hybrid DFT (HSE06) run on H_i in a-Ga-Sn-O (Ga:Sn = 1:1), 12 sampled electron trap sites, E_F at the CBM (remark: a learned potential made the glass; not checked against measurements) finished: fraction of sites for which q = +1 is the stable charge state = 100 %